film of Zr3Ni on Al2O3 by r²SCAN with HSE06 band edges (remark: a learned potential made the glass; doubtful) → hole barrier 4.69 eV
film of IrW on ZrO2 by r²SCAN with HSE06 band edges (remark: a learned potential made the glass; doubtful) → hole barrier 3.574 eV